[PET-OMat-S (machine-learned potential)] BiK3Te4 [I-43m, #217]: G_H = 4.52 GPa, Young's modulus E in the Hill approximation = 11.99 GPa, elastic constant C11 = 19.78 GPa, elastic constant C12 = 7.38 GPa, elastic constant C44 = 3.65 GPa, VRH Poisson's ratio = 0.327